Simulation summary

HfC (P63/mmc) by DFT-PBEsol → N(E) within ~0.2 eV of E_F 0.092 states/eV per atom